Calculated properties

We ran r2SCAN meta-GGA on Cl-for-Co substitution at the fluorite CoSi$_2$ Σ3 (112)[1$\bar{1}$0] STGB (Co substitutional site, 2.0 Å off the boundary plane, 1 solute/1.04 nm²) (remark: not checked against measurements) and found that its segregation energy from a substitutional site in bulk CoSi2 (negative if bound) is 0.30 eV.